{"formula": "In3Ni2", "sg": "P-3m1", "case": "Ni-site Sb, 1 in 12", "xc": "MACE-MPA-0 (machine-learned potential)", "substitution energy [eV]": 2.22}